Calculated properties

[LDA on r2SCAN+rVV10 geometries] slab model of the orthorhombic Pca21 ZrO₂ (100) surface (free-standing, 6 cation layers), polar c axis, 1 O adsorbed as peroxide per 26 Å² cell on each surface (remark: not checked against measurements; it may have no barrier to the lower form; only metastable): surface energy per unit area (mean of both faces, relative to the crystal and free O2 at 0 K) = 1.5 J/m^2, relative energy ΔE taking the bulk m-phase (P21/c) and isolated O₂ at 0 K as zero = 435.8 meV per cation, E_ads per O bound as peroxide (vs. bare film + O₂, negative if favorable) = -0.417 eV, magnitude of the vacuum-level offset between the two faces = 0.00 eV
[r2SCAN on r2SCAN+rVV10 geometries] isolated slab with 16 metal-atom layers built from bulk P42/nmc HfO₂ in the (100) orientation, hkl relative to a 3.6 Å × 3.6 Å × 5.2 Å cell, unpassivated (remark: not checked against measurements): surface energy per unit area (mean of both faces) = 1.4 J/m^2, E − E(bulk monoclinic P21/c) = 353.4 meV per cation, E(parent bulk) − E(monoclinic P21/c bulk) = 147.5 meV per cation, magnitude of the vacuum-level offset between the two faces = 0.00 eV